Simulation summary

Task: estimate the r2SCAN + T-matrix and Boltzmann transport result for a vacant Si lattice site in 4H-silicon carbide (4H, Si(k) site, q = +2, defect concentration 1×10²⁰ cm⁻³, free-carrier scattering neglected) (remark: this method missed its lab check on dopants that give free carriers; the defect's scattering is probably a little low; the change in the bonds probably reaches beyond the atoms calculated; rough, as its electronic state depends on the k-points; a lower structure may have been missed; this charge state may not be the stable one; sensitive to a small gap between the defect's levels).
Answer: in-plane (⊥ c) lattice thermal conductivity at 300 K 149 W m-1 K-1 and κ_L ∥ c at 300 K 134 W m-1 K-1